Calculated properties

one Sr interstitial in porous carbon-doped oxide (SiCOH) with a methyl-to-Si ratio of 2/3 (total cell charge +1, mean over cells of the lowest-energy site) was studied in r2SCAN (remark: the glass is a bond-switching model), where its Bader charge of Sr equals 1.09 e and its total spin moment of the cell equals 1 μB.
The point defect Iᵢ in cubic trinickel aluminide (Ni₃Al) (Pm3̄m, no. 221) (another low site, I takes a site of Al and pushes that atom out, I next to 12 Ni, one Al atom moved from its own site to a site of Ni, host Ni displaced off the lattice sites, 0.04 Å from the nearest ideal Al site) was studied in r2SCAN (remark: run without spin, though r2SCAN would give the crystal moments), where its Bader charge on I equals 0.03 e and its V_Bader(I) equals 17.0 Å^3.
Ga on As's site next to Te on As's site in zinc-blende GaAs (F-43m) (charge 0, spin 1/2, about Cs symmetry, nucleus: Ga with 3 As at 2.45 to 2.47 Å and 1 Ga at 2.56 Å, 2.56 Å from the atom with the most spin) was studied in r2SCAN on HSE06 geometries, where its net unpaired spin inside the atomic Voronoi polyhedron equals 0.211 electrons.
Within HSE06 ΔSCF on r2SCAN+rVV10 geometries, an F atom (bonded to Cl, and to Zr of the surface; one of 2 alike) of intact adsorbed ClF3 on bare monoclinic ZrO2(-111) (coverage 0.75 per nm²) (remark: not checked against measurements; at best metastable, as a reacted form is lower; less sure, as electrons probably drifted into a level that the hole pulls down) is found to have a F 1s BE shift from gas-phase ClF₃ F bonded to Cl with a 1.71 Å F–Cl bond of -2.43 eV.
Within binary-encounter-Bethe (BEB) theory on Hartree-Fock orbitals with an ωB97M-V threshold, gaseous SbOBr3 (name: tribromooxoantimony) (remark: this method missed its lab check) is found to have a peak total electron-impact ionisation cross-section of 15.8 Å².
Within transition-state theory on RPBE with r2SCAN+rVV10's prefactor, an isolated W adatom on Al(111) whose top layer contains Ta at a fraction of 1/4 (remark: not checked against measurements; the adatom is metastable, as it's lower once it enters or rearranges the surface; the added element's arrangement is assumed; the prefactor is assumed, and may be tenfold off) is found to have a single-path rate of place exchange between adatom and surface atom at 25 °C of 2.7e-06 s⁻¹, a single-path rate of place exchange between adatom and surface atom at 100 °C of 0.011 s⁻¹, a single-path rate of place exchange between adatom and surface atom at 250 °C of 150 s⁻¹ and a single-path rate of place exchange between adatom and surface atom at 400 °C of 30000 s⁻¹.
the aqueous species WF₃(OH)₂(H₂O)⁻ (octahedral, S = 1) was studied in ωB97M-V/SMD//B3LYP-D4 with no outer waters (remark: a species may have a lower form), where its lowest W–F bond order (Wiberg) equals 0.51, its highest tungsten–fluorine Wiberg bond order equals 0.53, its WBO(W–OH) equals 0.75 and its W–OH2 Wiberg bond index equals 0.32.
Within r2SCAN, a suspended (010)-oriented film, 0.62 nm in thickness, of orthorhombic titanium disilicide (TiSi₂) (Fddd, no. 70) (a < b < c setting, 9 layers of atoms, top and bottom cleaved 0.72 Å beyond the next Ti layer to expose Si, top covered with an ordered array of 4.9 H adatoms per nm²) is found to have a z(H) − z(highest film atom) of 0.69 Å, a closest contact distance from adsorbed hydrogen to any silicon atom of 1.62 Å and a closest contact distance from adsorbed hydrogen to any titanium atom of 1.92 Å.